- rhombohedral Rb4LaU3Te8 (R-3m): r2SCAN+rVV10 me* 0.48 mₑ
- rhombohedral MgNi4O8 (R-3m): r2SCAN+U me* 1.50 mₑ
- orthorhombic SbF3 (P2_12_12_1): r2SCAN me* 1.80 mₑ
- monoclinic MnNbO3F (P2_1/m): r2SCAN+U me* 3.10 mₑ
- trigonal KCaTbBr6 (P-31c): r2SCAN+rVV10 me* 4.00 mₑ
- monoclinic K2ScCrS4 (P2/m): r2SCAN me* 1.30 mₑ
- orthorhombic Cs2LiAlAs2 (Ibam): r2SCAN+rVV10 me* 0.69 mₑ
- rhombohedral Na2SrVCl6 (R3): r2SCAN+U+rVV10 me* 6.90 mₑ
- triclinic C10H10Br8N2Sn (P-1): r2SCAN+rVV10 me* 2.20 mₑ
- tetragonal Na5YW4O16 (I4_1/a): r2SCAN me* 5.30 mₑ
- orthorhombic Rb3Fe2Se4 (Pnma): r2SCAN+rVV10 me* 7.90 mₑ
- clausthalite (PbSe): HSE06 with spin–orbit coupling me* 0.07 mₑ; vs lab value: electron mass = 0.3 m_e (average weighted mass)